Computed values

Compound; Case; Functional; Remark; Binding energy (positive if bound) relative to interstitial H 4.9 Å into the amorphous Al2O3 (Fermi level at the CBM of bixbyite In2O3) [eV]
V_O + H near the interface of a-Al₂O₃ on bixbyite In₂O₃(001); in the amorphous Al₂O₃, 5.2 Å away from interface 1; HSE06; "one site in one model; the defect moves or rebonds away from this site; the passivant doesn't stay bonded at the defect; includes a wider rearrangement of the stack; not checked against measurements"; 3.01